- C1 Hf1 N2 Ti2(10-10) (space group P-3m1, No. 164), thickness t = 10.7 Å: r2SCAN γ_surf 3.01 J m-2
- Al1 Ga1 O3(11-20) (space group R3m, No. 160), thickness t = 10.8 Å: MACE-MPA-0 (machine-learned potential) γ_surf 1.24 J m-2
- TiTa2W3 (space group P2/m), (100) surface, 5.6 Å film: PET-OMAD-S (machine-learned potential) γ_surf 3.23 J m-2
- α-cristobalite GeO2 (space group P41212), (001) surface, 10.8 Å film: LDA (remark: doubtful: it includes the strain energy of another functional's geometry) γ_surf 1.72 J m-2